At the r2SCAN+rVV10 level, SbBiTeSe2 (Cm) shows a cell volume per atom of 30.3 Å^3/atom.